Calculated properties

A15 PdTi3 / DFT (PBEsol) / volume 16 Å³ per atom
ordered Cs0.5K2.5Bi (P3m1, trigonal) / DFT (PBEsol) (remark: without LO-TO splitting) / highest zone-center phonon 119 cm⁻¹
Sn2GeSi5 (R3m) / PET-OMat-S (machine-learned potential) / bulk modulus 64 GPa
Sr7CaN4 (R3m) / hybrid DFT (HSE06) / lowest optical phonon at the zone centre (negative if imaginary) 88.67 cm⁻¹
gamma-CuI (F-43m, cubic) / PBEsol+SOC / formation energy -0.3 eV per atom; vs experimental value: formation enthalpy -67.8 kJ/mol (marshite, 298 K)
Hf2ZrTi3N6 (C2/m), at 9 GPa / r2SCAN+rVV10 / theoretical band gap 0.0 eV
Pt4Ta (I4/m, tetragonal) / PET-OMAD-S (machine-learned potential) / volume 15 Å³ per atom
ZnPdRuY2 (Imm2, orthorhombic) / optB88-vdW / density of states within about 0.2 eV of the Fermi level 0.552 states/eV per atom
Al3CoPt2 (P4/mmm, tetragonal), -0.75% axial strain in the [110] direction / DFT (r2SCAN) / volume 13 Å³ per atom
W4La2Si3GeC2 (I4mm, tetragonal) / PET-OMAD-S (machine-learned potential) / formation energy -0.4 eV per atom
FeLiO2 (P2/c, monoclinic) / hybrid DFT (HSE06) / magnetic moment 0.0 μB per atom
TiAgNaRb2S4 (C222, orthorhombic) / DFT (r2SCAN) (remark: without LO-TO splitting) / highest zone-center phonon 417 cm⁻¹
VAgZn2 (P4/mmm), on the lattice of VAgAl2 / DFT (r2SCAN) / mean distance to the nearest neighbour 2.727 Å / mean distance from the Zn site to its 12 nearest neighbours 2.778 Å
GaZn3ScSe6 (R3m, rhombohedral) / PBE0 / theoretical smallest direct gap 0.891 eV
KCP (Cc, monoclinic) / DFT (PBEsol) / hole mass (harmonic mean over directions) 1.680 m_e
InRhTiMg (F-43m, cubic) / hybrid DFT (HSE06) / theoretical band gap 0.8 eV